{"compound": "alpha-cristobalite SiO2 (101) surface, single silanol coverage 4.9 /nm²", "system": "reaction B-O-H* + Hf(NMe2)4 → B-O-Hf(NMe2)3* + HNMe2 (next cycle's ligand exchange; following O-H* + BCl3 → O-BCl2* + HCl and then O-BCl2* + H2O → O-BCl(OH)* + HCl and then O-BCl(OH)* + H2O → O-B(OH)2* + HCl; the grafted B is bonded to one O of the surface), surface cell area 1.63 nm²", "method": "r2SCAN+rVV10", "net Bader charge of the reacting O atom at the saddle point [e]": -1.46, "net Bader charge of the reacting H atom at the saddle point [e]": 0.55, "net Bader charge of the reacting Hf atom at the saddle point [e]": 2.47, "net Bader charge of the reacting N atom at the saddle point [e]": -1.26}
{"compound": "amorphous Al2O3 with 7.2 OH per nm²", "system": "reaction Mo(CO)6 → Mo(CO)5* + CO at a full inhibitor layer of butyl(dimethylamino)dimethylsilane (bound by SiMe2(nBu)(NMe2) + H* → SiC6H15* + C2H7N; 2.7 per nm²), less one molecule per cell,, 1.11 nm² cell", "method": "r2SCAN+rVV10", "remark": "one patch of a glass that a learned potential made; the reference layer relaxed to a lower form; the slab has a lower form", "net Bader charge of the reacting O atom at the TS [e]": -1.43, "net Bader charge of the reacting Mo atom at the TS [e]": 1.54, "net Bader charge of the reacting C atom at the TS [e]": 1.08}